According to r²SCAN, Se4Ta2Ti (#12) has a heat of formation of -1.03 eV atom⁻¹. According to PET-MAD-S 1.6 (machine-learned potential), As2B2GaSb (#44) has a heat of formation of 0.05 eV atom⁻¹. At the WC level, AlAs3Ga2In3N3 (#8) (remark: doubtful: it includes the strain energy of another functional's geometry) shows a heat of formation of -0.11 eV atom⁻¹. According to PBEsol, AgAl2CoCu (#63) has a heat of formation of 0.15 eV atom⁻¹. At the HSE06 level, AgIn4Zr5 (#123) (remark: doubtful: it includes the strain energy of another functional's geometry) shows a heat of formation of -0.33 eV atom⁻¹. According to rev-vdW-DF2, HfSeTa (#129) (remark: doubtful: it includes the strain energy of another functional's geometry) has a heat of formation of -0.77 eV atom⁻¹. According to PET-OMAD-S (machine-learned potential), Sc5N4 (R-3m) has a heat of formation of -1.88 eV atom⁻¹. At the BEEF-vdW level, La4MgRu (#216) (remark: doubtful: it includes the strain energy of another functional's geometry) shows a heat of formation of -0.22 eV atom⁻¹. At the MS0 level, AuCu4 (#139) (remark: doubtful: it includes the strain energy of another functional's geometry) shows a heat of formation of -0.01 eV atom⁻¹. At the LDA level, CoNi2Si5V (#44) (remark: doubtful: it includes the strain energy of another functional's geometry) shows a heat of formation of -0.44 eV atom⁻¹. According to HSE06, Hf5Mn4Ru (#123) (remark: doubtful: it includes the strain energy of another functional's geometry) has a heat of formation of -0.05 eV atom⁻¹. At the r2SCAN+D4 level, Bi3CuO6 (#10) shows a heat of formation of -1.13 eV atom⁻¹. According to HSE06, Pt6TeSe5 (R32) (remark: doubtful: it includes the strain energy of another functional's geometry) has a heat of formation of -0.12 eV atom⁻¹. According to HSE06, BCaSi (#187) (remark: doubtful: it includes the strain energy of another functional's geometry) has a heat of formation of -0.34 eV atom⁻¹. At the MACE-MPA-0 (machine-learned potential) level, AsCuZr4 (#124) shows a heat of formation of -0.50 eV atom⁻¹. According to SevenNet-l3i5 (machine-learned potential), MnBe3Se4 (P-43m) (remark: not the ground state) has a heat of formation of -0.68 eV atom⁻¹. At the MACE-MPA-0+D3(BJ) (machine-learned potential) level, HgK2Te2 (#12) shows a heat of formation of -0.69 eV atom⁻¹. At the r²SCAN level, Ca4InZn3 (#139) shows a heat of formation of -0.32 eV atom⁻¹. At the PBEsol level, CGeSi5Sn (#82) shows a heat of formation of 0.11 eV atom⁻¹. According to PET-OMat-S (machine-learned potential), Fe3CoPt4 (P4/mmm) has a heat of formation of -0.20 eV atom⁻¹. According to r2SCAN+D3(BJ), NbS2 (R3m) has a heat of formation of -1.27 eV atom⁻¹. In experiments on NbS2 (phase not stated), the formation enthalpy is -356 kJ/mol (298.15 K). At the MS1 level, scandium vanadate (#13) (remark: doubtful: it includes the strain energy of another functional's geometry) shows a heat of formation of -2.96 eV atom⁻¹. According to PET-OMat-S (machine-learned potential), CdHg4S2Se3 (I-4m2) has a heat of formation of -0.26 eV atom⁻¹. According to MACE-MPA-0 (machine-learned potential), Fe3Ir8 (#12) has a heat of formation of -0.05 eV atom⁻¹. At the r²SCAN level, AlF6LiRb2 (#164) shows a heat of formation of -3.45 eV atom⁻¹. At the r²SCAN level, Ag2In2SeTe3 (#5) shows a heat of formation of -0.41 eV atom⁻¹. At the r²SCAN level, MgCdCu3Ga (P63mc) shows a heat of formation of -0.17 eV atom⁻¹. At the optPBE-vdW level, S3Se2Zn5 (#5) shows a heat of formation of -0.84 eV atom⁻¹. According to LDA, Br6MnTl2 (#225) has a heat of formation of -0.94 eV atom⁻¹. According to r²SCAN, PPdSr (#187) has a heat of formation of -1.13 eV atom⁻¹. According to r²SCAN, FO4RbSe (#2) (remark: doubtful: it includes the strain energy of another functional's geometry) has a heat of formation of -0.95 eV atom⁻¹. According to TM, Fe2IrRh3Pt3 (Cm) (remark: not the ground state; doubtful: it includes the strain energy of another functional's geometry) has a heat of formation of -0.07 eV atom⁻¹.